intermetallic Sr3Pd8Pt (space group R-3m, rhombohedral) by r2SCAN meta-GGA => CIE L* 80, CIELAB a* (+ red, − green) -1, b* value 4, C*_ab 4
C22H24N6O12Zn2 (space group P-1, triclinic) by r²SCAN+rVV10 => formation enthalpy -0.5 eV per atom
Y2Mn17C2 (space group P1) by r2SCAN meta-GGA => formation enthalpy -0.1 eV per atom
intermetallic Ca2Ir2Zn3In (space group Cm, monoclinic) by r2SCAN meta-GGA => CIE L* 83, CIELAB a* (+ red, − green) -1, b* value 3, C*_ab 4